Computed values

| Formula | Symmetry | System | Method | Result |
|---|---|---|---|---|
| Ti2Rh6B | Fm-3m | neutral Ti vacancy, 36-atom cell, from the pure elements | MACE-MPA-0 (machine-learned potential) | defect formation enthalpy ΔH<sub>f</sub> 4.28 eV |
| HfNiSi3 | Cmmm | - | LDA | DOS near E<sub>F</sub> (about ±0.2 eV) 0.203 states/eV per atom |